Calculated properties

| formula | symmetry | system | method | result |
|---|---|---|---|---|
| SrLa2Hg3 | P4/mmm | +4.5% shear strain between [100] and [001] | r2SCAN | density of electronic states g(E) within roughly 0.2 eV on either side of the Fermi level 0.918 states/eV per atom; total energy per atom referenced to zero strain 4.213 meV atom⁻¹; shear stress σs 1.022 GPa |
| CdHg₃Se₂Te₂ | Cmm2, orthorhombic | - | HSE06 | calculated E_gap 0.16 eV |
| Mg₂Zn₃O₅ | Imm2, orthorhombic | - | r2SCAN | electron effective mass 0.28 m₀ |
| InAl₂NAs₂ | I4̄m2, tetragonal | +2% biaxial strain in the (001) plane | TPSSh | calculated direct band gap 0.479 eV |